Computed values

We ran DFT (r2SCAN) on a regular Si-Si bond with an added F atom near the SiO2/relaxed Si0.5Ge0.5(001) interface (0.7 Å into the Si0.5Ge0.5 from interface 2) (remark: one site in one model; a metastable level in HSE06; the passivant doesn't stay bonded at the defect; the same calculation in HSE06 missed its lab check) and found that its energy of the 0/-1 transition level relative to the valence-band edge of Si0.5Ge0.5 is 0.12 eV.